| Formula | Theory | Remark | Standard deviation over sites neighboring voids of the energy change on splitting the molecule into two hydroxyls [eV] |
|---|---|---|---|
| one added water molecule, intact or split into two hydroxyls, in amorphous In-Ga oxide (In:Ga = 2:1) | HISS | a learned potential made the glass; not checked against measurements, and a related check on crystals missed | 0.47 |
| one added water molecule (whole or as two hydroxyls) in amorphous In-Ga-Zn oxide (In:Ga:Zn = 1:4:1) | DD-PBE0 | a learned potential made the glass; not checked against measurements, and a related check on crystals missed | 0.37 |
| one added water molecule, intact or split into two hydroxyls, in amorphous Ga-Zn oxide (Ga:Zn = 1:1) | DD-PBE0 | a learned potential made the glass; not checked against measurements, and a related check on crystals missed | 0.32 |
| one added water molecule, intact or split into two hydroxyls, in amorphous In-Ga oxide (In:Ga = 1:5) | DD-PBE0 | a learned potential made the glass; not checked against measurements, and a related check on crystals missed | 0.26 |